an O vacancy with added F near the interface of amorphous SiO2 on amorphous InGaZnO4, 3.3 Å into the amorphous InGaZnO4 from interface 1
functional: r2SCAN meta-GGA
remark: one site in one model; includes a wider rearrangement of the stack; not checked against measurements
binding energy of F relative to a free F atom (positive if bound), charge state +1 before and after binding: 6.13 eV